Calculated properties

PBE0-D3(BJ)//ωB97X-D3(BJ) predicts that the reactant complex of the gas-phase abstraction Ru(CH2CHCH2)2(cod) + H → Ru(cyclo[CH2CH2CHCHCH2CHCHCH])(CH2CHCH2)2 + H2 (doublet; cod: 1,5-cyclooctadiene) (remark: not checked against measurements) has an enthalpy minus the summed enthalpies of the isolated reactants, all at 298 K of -68.1 kJ/mol.